Simulation summary

DFT (r2SCAN) predicts that Ba1 C1 N2 (R-3m) has a static dielectric constant ε0 of 8.8.